Calculated properties

Mo3Cr2 [P4/mmm]
functional: MN12-SX
D(E) averaged from about 0.2 eV below to about 0.2 eV above EF: 0.231 states/eV per atom